DFT results

Q: What does transition-state theory on rev-vdW-DF2//r2SCAN+rVV10 give for bis(ethylcyclopentadienyl)ruthenium adsorbed on a full inhibitor layer of (dimethylamino)dimethyl(octyl)silane (bound by SiMe2(nOct)(NMe2) → SiC12H28N* + ½ H2; 1.3 per nm²) on bare (111) face of copper (1.48 nm² surface unit cell, gas-phase pressure of 10 Pa) (remark: not checked against measurements; with estimated vibrations)?
A: The log10(θ) at adsorption-desorption equilibrium for the intact molecule, 250 °C, reactions ignored is -8.7.

Task: estimate the transition-state theory on rev-vdW-DF2//r2SCAN+rVV10 result for tricarbonyl(trimethylenemethane)ruthenium adsorbed on a full inhibitor layer of benzaldehyde (bound by benzaldehyde → benzaldehyde*; 2.2 per nm²) on pristine TiN(100) (1.78 nm² surface unit cell, gas-phase pressure of 10 Pa) (remark: not checked against measurements; its electronic state is in doubt; with estimated vibrations).
Answer: log10(θ) at adsorption-desorption equilibrium for the intact molecule, 250 °C, reactions ignored -12.8

Q: What does transition-state theory on r2SCAN+rVV10 give for HfCl4 adsorbed on a full inhibitor layer of aniline (bound by aniline + NH2* → C6H6N* + NH3; 3.8 per nm²) on aminated monoclinic HfO2(001), with 3.8 bridging NH2 and 3.8 bridging OH per nm² (1.06 nm² cell, gas at 10 Pa) (remark: not checked against measurements; the slab has a lower form; with estimated vibrations)?
A: The log10(θ) at adsorption-desorption equilibrium for the intact molecule, 250 °C, reactions ignored is -5.4.

Q: What does transition-state theory on optB88-vdW//r2SCAN+rVV10 give for tetrakis(dimethylamido)hafnium adsorbed on a full inhibitor layer of (dimethylamino)trimethylsilane (bound by SiMe3(NMe2) → SiC3H9* + C2H6N*; 1.2 per nm²) on W(110), with half a layer of O in threefold hollows (2×1) (1.70 nm² cell, gas at 10 Pa) (remark: not checked against measurements; with estimated vibrations)?
A: The log10(θ) at adsorption-desorption equilibrium for the intact molecule, 250 °C, reactions ignored is -5.7.

Task: estimate the transition-state theory on ωB97M-V//r2SCAN+rVV10 result for H2 adsorbed on Si(100)-(2×1), with one H on each dimer atom, carrying the product of Si-H* + Ru(cymene)(chd) → Si-Ru(cymene)(chd·H)* (1.18 nm² surface unit cell, gas-phase pressure of 10 Pa) (remark: not checked against measurements; the precursor's own reaction is doubtful).
Answer: log10(θ) at adsorption-desorption equilibrium for the intact molecule, 250 °C, reactions ignored -6.7

Task: estimate the transition-state theory on rev-vdW-DF2//r2SCAN+rVV10 result for (1-ethyl-1,4-cyclohexadiene)(ethylbenzene)ruthenium adsorbed on a full inhibitor layer of trimethoxy(propyl)silane (bound by Si(nPr)(OMe)3 + H* → SiC5H13O2* + CH4O; 2.8 per nm²) on amorphous SiO2 with 4.1 OH/nm² (1.45 nm² surface unit cell, gas-phase pressure of 10 Pa) (remark: not checked against measurements; one patch of a glass that a learned potential made; the slab has a lower form; with estimated vibrations).
Answer: log10(θ) at adsorption-desorption equilibrium for the intact molecule, 250 °C, reactions ignored -9.9

Task: estimate the transition-state theory on rev-vdW-DF2//r2SCAN+rVV10 result for tetrakis(dimethylamido)hafnium adsorbed on a full inhibitor layer of acetic acid (bound by AcOH → C2H3O2* + ½ H2; 7.2 per nm²) on bare (111) face of platinum (1.67 nm² surface unit cell, gas-phase pressure of 10 Pa) (remark: not checked against measurements; with estimated vibrations).
Answer: log10(θ) at adsorption-desorption equilibrium for the intact molecule, 250 °C, reactions ignored -11.7

Q: What does transition-state theory on optB88-vdW//r2SCAN+rVV10 give for tris(acetylacetonato)ruthenium adsorbed on amorphous Al2O3 with 7.2 OH/nm² (2.22 nm² surface unit cell, gas-phase pressure of 10 Pa) (remark: not checked against measurements; a lower, reacted state exists; one patch of a glass that a learned potential made; the slab has a lower form)?
A: The log10(θ) at adsorption-desorption equilibrium for the intact molecule, 250 °C, reactions ignored is -1.0.

Task: estimate the transition-state theory on optB88-vdW//r2SCAN+rVV10 result for RuO4 adsorbed on a full inhibitor layer of butanoic acid (bound by nPrCOOH → C4H7O2* + ½ H2; 6.3 per nm²) on bare (0001) face of ruthenium (1.57 nm² surface unit cell, gas-phase pressure of 10 Pa) (remark: not checked against measurements; it binds more strongly between the inhibitors; the adsorbed precursor is ionized, so this holds only at about one per cell; with estimated vibrations).
Answer: log10(θ) at adsorption-desorption equilibrium for the intact molecule, 250 °C, reactions ignored -3.9

Q: What does transition-state theory on optB88-vdW//r2SCAN+rVV10 give for tricarbonyl(trimethylenemethane)ruthenium adsorbed on a full inhibitor layer of (dimethylamino)trimethylsilane (bound by SiMe3(NMe2) + H* → SiC3H9* + C2H7N; 2.8 per nm²), less one molecule per cell, on OH-terminated wz-CoO(0001), 5.7 bridge-bonded OH per nm², a model for cobalt's native oxide (1.40 nm² surface unit cell, gas-phase pressure of 10 Pa) (remark: not checked against measurements; this method nearly closes the oxide's gap; with estimated vibrations)?
A: The log10(θ) at adsorption-desorption equilibrium for the intact molecule, 250 °C, reactions ignored is -5.3.

Q: What does transition-state theory on r2SCAN+rVV10 give for Mo(CO)6 adsorbed on W-terminated WC(0001), bare (0.88 nm² surface unit cell, gas-phase pressure of 10 Pa) (remark: not checked against measurements)?
A: The log10(θ) at adsorption-desorption equilibrium for the intact molecule, 250 °C, reactions ignored is 0.0.

Task: estimate the transition-state theory on rev-vdW-DF2//r2SCAN+rVV10 result for tricarbonyl(trimethylenemethane)ruthenium adsorbed on a full inhibitor layer of butylphosphonic acid (bound by BuPO3H2 + OH* → PC4H10O3* + H2O; 4.7 per nm²) on amorphous Ta2O5 with 4.7 OH per nm² (1.27 nm² cell, gas at 10 Pa) (remark: not checked against measurements; one patch of a glass that a learned potential made; the slab has a lower form; with estimated vibrations).
Answer: log10(θ) at adsorption-desorption equilibrium for the intact molecule, 250 °C, reactions ignored -10.2

Task: estimate the transition-state theory on ωB97M-V//r2SCAN+rVV10 result for MoOCl4 adsorbed on amorphous InGaZnO4 with 6.9 OH/nm² (1.16 nm² surface unit cell, gas-phase pressure of 10 Pa) (remark: not checked against measurements; includes a rearrangement of the surface; one patch of a glass that a learned potential made; the adsorbed molecule has a nearly broken bond; the slab has a lower form).
Answer: log10(θ) at adsorption-desorption equilibrium for the intact molecule, 250 °C, reactions ignored 0.0

Task: estimate the transition-state theory on optB88-vdW//r2SCAN+rVV10 result for bis(ethylcyclopentadienyl)ruthenium adsorbed on a full inhibitor layer of (dimethylamino)trimethylsilane (bound by SiMe3(NMe2) → SiC5H14N* + ½ H2; 2.0 per nm²), less one molecule per cell, on bare (001) surface of tetragonal β-Mo2N-type W2N (1.46 nm² surface unit cell, gas-phase pressure of 10 Pa) (remark: not checked against measurements; its electronic state is in doubt; the slab has a lower form; with estimated vibrations).
Answer: log10(θ) at adsorption-desorption equilibrium for the intact molecule, 250 °C, reactions ignored -4.6

Q: What does transition-state theory on HSE06-D3(BJ)//r2SCAN+rVV10 give for HfCl4 adsorbed on a full inhibitor layer of pinacolborane (bound by HBpin + H* → BC6H12O2* + H2; 1.7 per nm²), less one molecule per cell, on amorphous Si3N4 film surface with NH2 and NH site densities of 4.3 and 4.3 nm⁻², respectively (1.16 nm² surface unit cell, gas-phase pressure of 10 Pa) (remark: not checked against measurements; one patch of a glass that a learned potential made; the slab has a lower form; with estimated vibrations)?
A: The log10(θ) at adsorption-desorption equilibrium for the intact molecule, 250 °C, reactions ignored is 0.0.

Task: estimate the transition-state theory on rev-vdW-DF2//r2SCAN+rVV10 result for H2 adsorbed on amorphous MoO3 with 4.1 OH per nm² (a model of molybdenum's native oxide), carrying the product of O-H* + Ru(acac)2(CO)2 → O-Ru(acac)(CO)2* + Hacac (1.46 nm² cell, gas at 10 Pa) (remark: not checked against measurements; one patch of a glass that a learned potential made; the precursor's own reaction is doubtful).
Answer: log10(θ) at adsorption-desorption equilibrium for the intact molecule, 250 °C, reactions ignored -7.8

Task: estimate the transition-state theory on r2SCAN+rVV10 result for H2 adsorbed on a full inhibitor layer of HCOOH (bound by HCOOH → CHO2* + ½ H2; 7.2 per nm²) on bare (110) face of molybdenum (1.54 nm² surface unit cell, gas-phase pressure of 10 Pa) (remark: this method missed its lab check on layers' densities and losses).
Answer: log10(θ) at adsorption-desorption equilibrium for the intact molecule, 250 °C, reactions ignored -7.8